DFT results

[PBEsol] orthorhombic V₃B₄ (Immm), -1% uniaxial strain along [100]: computed band gap Eg = 0.00 eV
[PET-OMat-S (machine-learned potential)] orthorhombic SrAl₂Te₄ (Cccm): lowest zone-center optical phonon frequency (negative if imaginary) = 31.66 cm-1, κl,avg (300 K) = 1.115 W/mK, average lattice thermal conductivity of the isotopically pure crystal at 300 K = 1.123 W/mK